Computed values

With DFT-PBEsol, we obtain for LiZnGa [P-6m2] a volumetric mass density of 5.15 g cm⁻³ and a Fermi-level density of states of 0.22 per eV per atom.

Calculations on CaAl2Si2-type BaCd2As2 [P-3m1] with DFT (r2SCAN) yield a volumetric mass density of 6.14 g cm⁻³, a signed distance to the hull of all other phases (positive above) of -86 meV atom⁻¹ and an atomization energy per atom of 2.79 eV per atom.

Calculations on ScTaN2 [P63/mmc] with DFT (r2SCAN) yield a volumetric mass density of 9.83 g cm⁻³, a signed distance to the hull of all other phases (positive above) of -77 meV atom⁻¹, an atomization energy per atom of 7.26 eV per atom and a Fermi-level density of states of 0.01 per eV per atom.

Calculations on TlZn(CN)3 [R-3c] with DFT (r2SCAN) yield a volumetric mass density of 3.36 g cm⁻³, a signed distance to the hull of all other phases (positive above) of 377 meV atom⁻¹ and an atomization energy per atom of 4.80 eV per atom.